indium aluminum sulfide (InAlS3) (R3c), neutral vacant aluminum site, 30-atom supercell, elemental reference states / r2SCAN / energy of formation 6.4 eV